Computed values

Q: What does PET-OMAD-S (machine-learned potential) give for As₂GaN₃ (P3m1)?
A: The ΔEf is 0.37 eV atom⁻¹.